Simulation summary

Formula & Space group & System & Functional & Remark & Result \\
\hline
theta-alumina & - & Hf atom occupying an Al lattice site paired with a Mg atom occupying an Al lattice site, charge +1, spin 1/2, on the Al site with 6 O at a mean 1.93 Å and the Al site with 6 O at a mean 1.93 Å, about C1 symmetry, nucleus: O with 2 Al at 1.83 to 1.96 Å and 1 Mg at 2.08 Å, with the most spin & HSE06 & HSE06, which gave the structure, may spread the hole too far & ¹⁷O hyperfine coupling (Axx + Ayy + Azz)/3 -49.6 MHz; anisotropic ¹⁷O hyperfine coupling constant b (A∥ = a + 2b) -119 MHz; ¹⁷O nuclear quadrupole coupling e²Qq/h -13.6 MHz; EFG asymmetry parameter η 0.34; site spin magnetisation (Voronoi-cell integration) 0.788 electrons; PAW-sphere s spin population of the atom 0.012 electrons \\
monoclinic hafnium oxide & P21/c, no. 14 & Lu atom occupying a Hf lattice site paired with a Ti atom occupying a Hf lattice site, charge 0, spin 1/2, about C1 symmetry, nucleus: O with 1 Ti at 1.82 Å, 1 Hf at 2.19 Å and 1 Lu at 2.24 Å, 2.58 Å from the atom with the most spin & r²SCAN on HSE06 geometries & in a test radical the isotropic part was over 25% off the all-electron value & ¹⁷O hyperfine coupling (Axx + Ayy + Azz)/3 -19.2 MHz; anisotropic ¹⁷O hyperfine coupling constant b (A∥ = a + 2b) -17.5 MHz \\